Task: estimate the scalar-relativistic CCSD(T) result for an isolated pair of neutral Na and Bi atoms (lowest electronic state found, head-on collision, by centre-of-mass energy) (remark: not checked against measurements; less sure, as one determinant describes the pair poorly).
Answer: turning-point distance for a collision energy of 300 eV 0.799 Å

Task: estimate the scalar-relativistic PBE0 result for an isolated pair of neutral V and Nb atoms (lowest electronic state found, head-on collision, by centre-of-mass energy) (remark: not checked against measurements).
Answer: turning-point distance for a collision energy of 1 eV 1.566 Å, turning-point distance for a collision energy of 3 eV 1.505 Å, turning-point distance for a collision energy of 10 eV 1.378 Å, turning-point distance for a collision energy of 30 eV 1.215 Å, turning-point distance for a collision energy of 100 eV 0.999 Å and turning-point distance for a collision energy of 300 eV 0.798 Å

Task: estimate the scalar-relativistic Hartree-Fock result for an isolated pair of neutral Sn and Hg atoms (lowest electronic state found, head-on collision, by centre-of-mass energy) (remark: not checked against measurements).
Answer: turning-point distance for a collision energy of 1 eV 2.381 Å, turning-point distance for a collision energy of 3 eV 2.136 Å, turning-point distance for a collision energy of 10 eV 1.847 Å, turning-point distance for a collision energy of 30 eV 1.579 Å, turning-point distance for a collision energy of 100 eV 1.292 Å and turning-point distance for a collision energy of 300 eV 1.031 Å

Q: What does scalar-relativistic Hartree-Fock give for an isolated pair of neutral Ni and In atoms (lowest electronic state found, head-on collision, by centre-of-mass energy) (remark: not checked against measurements)?
A: The turning-point distance for a collision energy of 3 eV is 2.026 Å, the turning-point distance for a collision energy of 10 eV is 1.677 Å, the turning-point distance for a collision energy of 30 eV is 1.392 Å, the turning-point distance for a collision energy of 100 eV is 1.106 Å, the turning-point distance for a collision energy of 300 eV is 0.855 Å and the turning-point distance for a collision energy of 1000 eV is 0.617 Å.

Task: estimate the scalar-relativistic ωB97M-V result for an isolated system of one neutral titanium atom and one neutral selenium atom (lowest electronic state found, head-on collision, by centre-of-mass energy) (remark: not checked against measurements).
Answer: turning-point distance for a collision energy of 1000 eV 0.540 Å and turning-point distance for a collision energy of 3000 eV 0.3773 Å

Task: estimate the scalar-relativistic MP2 result for an isolated system of one neutral sulfur atom and one neutral platinum atom (lowest electronic state found, head-on collision, by centre-of-mass energy) (remark: not checked against measurements; lacks spin-orbit coupling, which matters here).
Answer: turning-point distance for a collision energy of 1 eV 1.599 Å, turning-point distance for a collision energy of 3 eV 1.552 Å, turning-point distance for a collision energy of 10 eV 1.441 Å, turning-point distance for a collision energy of 30 eV 1.275 Å and turning-point distance for a collision energy of 100 eV 1.047 Å

Q: What does scalar-relativistic PBE0 give for a system of two uncharged Na atoms in free space (lowest electronic state found, head-on collision, by centre-of-mass energy) (remark: not checked against measurements)?
A: The turning-point distance for a collision energy of 1000 eV is 0.3274 Å and the turning-point distance for a collision energy of 3000 eV is 0.1954 Å.

Q: What does scalar-relativistic PBE0 give for an isolated system of one neutral silicon atom and one neutral titanium atom (lowest electronic state found, head-on collision, by centre-of-mass energy) (remark: not checked against measurements)?
A: The turning-point distance for a collision energy of 1000 eV is 0.4371 Å and the turning-point distance for a collision energy of 3000 eV is 0.2837 Å.